Computed values

We ran r²SCAN+rVV10 on iPrOH adsorbed on amorphous SiO2 with 4.1 Si-CH3 per nm² (coverage 0.69 per nm², intact) (remark: one small patch, and a learned potential made the glass) and found that its nearest nonbonded approach of adsorbate O to surface H is 2.47 Å. We ran r2SCAN on a Ga atom (bonded to 4 O; 2.44 Å from the defect) at an O vacancy holding two H (charge +2; as one H on metal and a hydroxyl; the missing O was bonded to 2 In and 1 Ga; nearest metals Ga at 1.7 Å, In at 2.0 Å, In at 2.4 Å, Ga at 3.3 Å and Zn at 3.8 Å) in amorphous InGaZnO4 with a low mass density of 4.75 g cm⁻³ (remark: such values missed their lab check; a learned potential made the glass) and found that its ⁷¹Ga quadrupolar coupling constant C_Q is 21.2 MHz and its electric-field-gradient (EFG) asymmetry η is 0.52.